Simulation summary

When SnPdAu in #129 (on the lattice of AuInSn) is calculated with GGA-PBEsol (remark: doubtful: a control may not isolate what it is meant to, or may not be quite as described), the c-axis resistivity scaling figure of merit (ρ0λ) is 12.55 10⁻¹⁶ Ω m².

When Zn₂Sc in #191 is calculated with r²SCAN, the c-axis resistivity scaling figure of merit (ρ0λ) is 6.778 10⁻¹⁶ Ω m².